DFT results

MgTa$_{2}$O$_{3}$N$_{2}$ in C2/m, #12 / r²SCAN with independent particles and HSE06's gap / high-frequency dielectric constant ε$_{∞}$ in the independent-particle approximation: 5.99 / V$_{d}$: 11.7 / polarization anisotropy of the absorption onset: 0.81 eV / theoretical maximum solar cell efficiency for a film 500 nm thick: 5.7 % / α(589 nm): 0.00 per μm
HfSnTe4 in Pmn21 / r²SCAN+rVV10 with independent particles and r²SCAN+rVV10's gap / high-frequency dielectric constant ε$_{∞}$ in the independent-particle approximation: 12.70 / polarization anisotropy of the absorption onset: 0.14 eV